DFT results

According to r²SCAN+D3(BJ), MgV₂F₆ (magnesium vanadium fluoride) [C2/m, no. 12] (remark: not the ground state) has a min. optical phonon freq. at Γ (imag. as negative) of 82.70 cm^-1. According to SevenNet-0 (machine-learned potential), WCo2 [Fd-3m] (on the lattice of TaCo2) has a min. optical phonon freq. at Γ (imag. as negative) of -83.19 cm^-1. According to vdW-DF, calcium metaniobate (CaNb₂O₆) [C2/m, no. 12] has a min. optical phonon freq. at Γ (imag. as negative) of 130.9 cm^-1. According to PET-OMAD-S (machine-learned potential), intermetallic BaCa₄Cd [P4/mmm, no. 123] (+3% (001) biaxial strain, out-of-plane dimension fixed) has a min. optical phonon freq. at Γ (imag. as negative) of 36.08 cm^-1. At the GGA-PBEsol level, La₂ScInO (lanthanum scandium indium oxide) [P4/mmm, no. 123] shows a min. optical phonon freq. at Γ (imag. as negative) of 62.34 cm^-1. According to GGA-PBEsol, Hf₂CuGe (hafnium copper germanide) [P4/mmm, no. 123] has a min. optical phonon freq. at Γ (imag. as negative) of 81.00 cm^-1. According to HSE06, Ti3Rh2CoAl3 [P-62m] has a min. optical phonon freq. at Γ (imag. as negative) of 122.9 cm^-1. According to PET-OMat-S (machine-learned potential), SbNO [Cc] (-0.5% biaxial strain in the (001) plane) has a min. optical phonon freq. at Γ (imag. as negative) of 144.1 cm^-1.